Calculated properties

Task: estimate the GGA-PBEsol result for the (110) Mg3Au2Zn2 surface in Cmmm (film thickness 11.9 Å).
Answer: WF 4.37 eV

Q: What does LDA give for the (101) surface of Au8Al in I4/mmm (7.2 Å film)?
A: The WF is 5.30 eV.

Task: estimate the GGA-PBEsol result for the (010) Cu2SnTe3 surface in Imm2 (film thickness 6.4 Å).
Answer: WF 4.68 eV

Task: estimate the HSE result for the (10-10) Mo2GaC MAX phase surface in P6_3/mmc (film thickness 10.5 Å).
Answer: WF 3.92 eV

Q: What does mBEEF give for the (100) Y3Pd surface in Pnma (film thickness 10.4 Å)?
A: The WF is 2.73 eV.

Q: What does r²SCAN give for the (100) surface of YCuAs2 in I4/mmm (3.9 Å film)?
A: The WF is 4.15 eV.

Task: estimate the LDA result for a two-dimensional structure of Nb2CSSe in P3m1 (3 ML) (remark: doubtful).
Answer: WF 5.27 eV

Task: estimate the HISS result for the (110) surface of MgTaIrZn in F-43m (13.3 Å film).
Answer: WF 4.42 eV